{"formula": "Ga3AlP2Sb2", "sg": "R3m", "xc": "SevenNet-0 (machine-learned potential)", "lowest optical phonon at the zone centre (negative if imaginary) [cm⁻¹]": 28.17}